First-principles data

[AM05] Li4GeO4 (space group Cmcm), neutral Ge vacancy (VGe), relative to the pure elements, supercell of 36 atoms (remark: doubtful: it includes the strain energy of another functional's geometry): defect formation energy = 12.0 eV
[DFT (LDA)] ordered Sb2S1.5Se1.5 (space group Pm), 2D slab, 1-layer slab: energy of formation = -0.2 eV/atom